Computed values

Pd$_2$Cu$_2$InGa (P$\bar{6}$m2) was studied in MACE-MPA-0 (machine-learned potential) (remark: without LO-TO splitting), where its highest zone-center phonon frequency equals 235 cm-1.